First-principles data

At the G0W0 with spin-orbit coupling level, Ba2InTaO6 (Fm-3m) shows a theoretical E_gap of 6.34 eV.

According to PBEsol, Reuss's bound at 300 K, ReTi2B2 (#127) has a PBEsol-calculated K_Reuss at 300 K of 258 GPa.

According to HSE06, phosphorus oxynitride (#19) has a theoretical minimum direct band gap of 6.03 eV, a calculated density of 2.70 g/cm³ and a formation energy with respect to competing phases of 18 meV/atom.

According to r2SCAN, of the electrons alone, at long wavelengths, Li2Si5O11 (#39) has a birefringence of 0.011 and a refractive index n of 1.532.